CHGNet 0.3.0+D3(BJ) (machine-learned potential) gives a sheet of HfSeO (+1% biaxial strain in its plane) (remark: without LO-TO splitting) a top optical phonon of 377 cm-1.

DFT-PBEsol gives Cd4SSeTe2 in Pm, No. 6 (4 GPa) (remark: without LO-TO splitting) a top optical phonon of 288 cm-1.

DFT-PBEsol predicts that TiNbN2 in P-6m2 (at 4 GPa) (remark: without LO-TO splitting) has a top optical phonon of 697 cm-1.

SevenNet-l3i5+D3(BJ) (machine-learned potential) gives CaLaScO4 in I4mm, No. 107 (remark: without LO-TO splitting) a top optical phonon of 699 cm-1.

MACE-MPA-0 (machine-learned potential) predicts that CaCdPd5Zn5 in P3m1, No. 156 (remark: without LO-TO splitting) has a top optical phonon of 249 cm-1.

DFT-PBE gives gaspéite (nickel(II) carbonate) (remark: without LO-TO splitting) a top optical phonon of 1385 cm-1.

PET-MAD-S 1.6 (machine-learned potential) gives PbCdTe2 in P-4m2, No. 115 (remark: without LO-TO splitting) a top optical phonon of 129 cm-1.

GFN1-xTB (tight binding) gives CoNiSi4 in P4/mmm, No. 123 (uniaxially strained by +2% along [001]) (remark: without LO-TO splitting) a top optical phonon of 355 cm-1.

DFT-PBEsol predicts that W2GeSi3 in Cmmm, No. 65 (uniaxially strained by -2% along [100]) (remark: without LO-TO splitting) has a top optical phonon of 442 cm-1.

DFT-PBE predicts that HfZr3O8 in Pmm2, No. 25 (biaxial ε_∥ = +2%, (010) plane) (remark: without LO-TO splitting) has a top optical phonon of 683 cm-1.

PET-OMat-S (machine-learned potential) gives Li3Cu3PAs in P3m1 (remark: without LO-TO splitting) a top optical phonon of 473 cm-1.

PET-OMat-S (machine-learned potential) predicts that Al5Co2MnPtIr in Pm (remark: without LO-TO splitting) has a top optical phonon of 396 cm-1.